DFT results

Formula	Space group	System	Method	Remark	Result	experimental value
GaB₄AsSb₄	#160	-	PET-OMAD-S (machine-learned potential)	without LO-TO splitting	highest phonon wavenumber at q = 0 (without LO–TO splitting) 614 cm^-1	-
W2SSe3	P3m1	-	HSE12	-	computed direct band gap 1.815 eV	-
Re₄Ta₃Si	#47	-	PET-OMat-S (machine-learned potential)	-	lowest ω_opt(Γ) (< 0 if imaginary) 83.61 cm^-1	-
Ta2WMoN4	P3m1	at 2 GPa	r2SCAN-L	-	near-Fermi-level density of states (DOS, window half-width ≈ 0.2 eV) 0.311 states/eV per atom	-
tetragonal perovskite NbKO₃	-	-2% biaxial strain in the (110) plane	DD-RSH-CAM	-	computed bandgap energy 3.74 eV	-
AlCuSiTe₄	#82	-	HSE	-	K0 33 GPa	-
Zr₂SrBaAs₄O₁₆	#12	-	r²SCAN	doubtful	hole conductivity effective mass (directional harmonic mean) 4.133 m₀	-
AlZn₇Eu₂	#115	-	HSE	-	computed bandgap energy 0.00 eV	-
Mg2Zn3S2Se3	Imm2	+2% biaxial strain in the (010) plane, other dimensions held	vdW-DF2	-	hole conductivity effective mass (directional harmonic mean) 0.429 m₀	-
C4H4TlI3N2	P-1	at 4 GPa	HSE06+D3(BJ)	-	computed bandgap energy 2.31 eV	-
Nb₂CdO₆	#12	-	LAK	-	median photon energy hν for optical transitions 7.735 eV	-
GaAlCuLiSe₄	#40	-	PET-OMAD-S (machine-learned potential)	-	ΔEf -0.73 eV per atom	-
MoZrCN	#160	-	LAK	-	near-Fermi-level density of states (DOS, window half-width ≈ 0.2 eV) 0.369 states/eV per atom; average Fermi velocity 4.999 10⁵ m/s	-
InAlW₂O₈	#8	-	r²SCAN	-	atomic volume 10.9 Å3/atom	-
ordered Zn₀.₇₅Hg₀.₂₅Se	#25	Pm order	HSE	-	lattice parameter along the a axis 4.100 Å; length of lattice vector b 8.228 Å; unit-cell edge length c 5.828 Å; calculated density 6.020 g cm⁻³; mean nearest-neighbor separation 2.492 Å	-
FeLiBr₂I₂	#5	+1.5% biaxial strain in the (001) plane	vdW-DF2	-	hole conductivity effective mass (directional harmonic mean) 2.688 m₀; maximum site-projected spin moment 3.535 μB	-
In3Al3As4Sb2	Cm	-	r²SCAN	-	hole conductivity effective mass (directional harmonic mean) 0.177 m₀	-
alpha-UO₃	#164	-	HSE	-	ΔEf -3.09 eV per atom	UO3 (phase not stated): formation enthalpy -294 kcal/mol, or -3.187 eV/atom (298 K)
pyrite-type SiN₂	-	+2.4% uniaxial strain along [001], other dimensions held	mBEEF	-	computed bandgap energy 5.64 eV	-
C₈H₂₆Al₂N₄	#2	-1% biaxial strain in the (001) plane	r2SCANh	-	computed bandgap energy 4.82 eV	-
Y3Ga2SiGe	Cm	-	GGA-PBEsol	-	near-Fermi-level density of states (DOS, window half-width ≈ 0.2 eV) 0.529 states/eV per atom	-
HgCd₃S₃Se	#123	-	r²SCAN	-	ΔEf -0.52 eV per atom	-
Ta₇SrO₉	#123	-	MACE-MPA-0 (machine-learned potential)	-	atomic volume 13.0 Å3/atom	-
AgBi2Sb	P2/m	on the lattice of AgSn2Sb	r²SCAN	-	near-Fermi-level density of states (DOS, window half-width ≈ 0.2 eV) 0.434 states/eV per atom; average Fermi velocity 8.623 10⁵ m/s	-